SnGe3 (space group C2), (100) surface, 10.4 Å film, hydrogen-capped | r²SCAN | surface energy γ relative to the bulk crystal and gas-phase H2: 0.362 J/m^2